Crystal, Space group, Method, Calculated direct band gap [eV], Calculated Eg^SOC [eV]
Cu4P3Se4, P-1, DFT-HSE06, 1.91, 1.68